Computed values

| Crystal | Case | Functional | Remark | Result |
|---|---|---|---|---|
| Si(100)-(2×1), with one H on each dimer atom | etch step (*Ge)2(*GeH)SiH + HCl(g) → (*Ge)2SiHCl + *GeH2 (HCl breaking the Si-Ge dimer bond; Ge in place of three of the site's Si neighbours), 1.18 nm² cell | r2SCAN+rVV10 | - | r(Si-Cl) at the TS, bond formed 3.09 angstrom; r(Ge-H) at the TS, bond formed 1.80 angstrom; chlorine-hydrogen distance in the transition-state geometry, for the bond that breaks 1.93 angstrom; silicon-germanium distance in the transition-state geometry, for the bond that breaks 2.97 angstrom; minimum possible magnitude of the TS imaginary frequency 609 cm^-1 |
| amorphous SiO2 with 4.1 Si-CH3 per nm² | etch step (*O)3Si(CH3) + HCl(g) → (*O)2SiCl(CH3) + *OH (HCl breaking the Si-O back bond), at the Si that starts bonded to O at 1.62, O at 1.64, O at 1.67 and C at 1.85 Å, whose 1.62 Å bond breaks, 1.45 nm² cell | r2SCAN+rVV10 | one patch of a glass that a learned potential made; one site of one small amorphous model; the saddle covers only part of the step | Si-Cl distance at the transition state (a bond that the reaction forms) 2.16 Å; O-H distance at the transition state (a bond that the reaction forms) 0.97 Å; chlorine–hydrogen separation in the transition state for the bond that breaks 2.67 angstrom; silicon–oxygen separation in the transition state for the bond that breaks 2.25 angstrom |